First-principles data

S₃SeSnZr in P1, W_Sn defect (5-fold site), 1 in 4 by DFT-r2SCAN → density of states within about 0.4 eV of the Fermi energy 0.161 states/eV per atom
Se₂Te₃Y₆ in C2/m, V_Se× defect, 33-atom cell by DFT-PBEsol → density of states within about 0.4 eV of the Fermi energy 0.664 states/eV per atom